compound  symmetry  system  functional  remark  mean electron mass [m_e]
monoclinic SnHf$_3$O$_8$ (tin hafnium oxide)  #12  -  PBE  -  0.48
rhombohedral ordered Cs$_{0.5}$Na$_{0.5}$F  #166  +1.5% biaxial strain in the (0001) plane, other dimensions held  revPBE  -  0.47
orthorhombic ordered W$_{0.25}$Mo$_{0.75}$S$_2$  #44  -  vdW-DF-C09  doubtful  0.57
Cd2SeSO8  Amm2  +1.6% biaxial strain in the (001) plane  GLLB-SC  -  0.49
rhombohedral ordered MgS$_{0.8}$Se$_{0.2}$  #160  -  PBE  -  0.24
CaCdPF  P4/nmm  -  PBE  -  0.21
tetragonal SnZnO$_2$ (tin zinc oxide)  #99  -  r2SCAN+rVV10  -  0.52
rhombohedral Ga$_5$AlN$_6$ (gallium aluminum nitride)  #146  -  r2SCAN+D3(BJ)  -  0.21
rhombohedral C$_2$CuO$_6$Sb  #148  -  PBEsol  doubtful  1.67
monoclinic AlBr$_2$Cl$_2$Cu  #8  +2% uniaxial strain along [010], other dimensions held  LDA  -  0.37
monoclinic InGa$_5$N$_6$ (indium gallium nitride)  #8  -  PBE  -  0.14
In3GaTe2Se2  -  sheet, +1% uniaxial strain in its plane, at right angles to a shortest lattice vector  PBEsol  -  0.18
ZrSSe  -  sheet, -1.6% biaxial strain in its plane  vdW-DF-C09  -  0.35
cubic Cl$_3$CsIRb$_3$  #221  -2% uniaxial strain along [110]  LDA  -  0.37
tetragonal Pb$_3$ZrTi$_2$O$_9$ (lead zirconium titanium oxide)  #99  -  PBE+U  -  1.05
Cs2TaNbO6  Fm-3m  -  PBEsol  -  0.39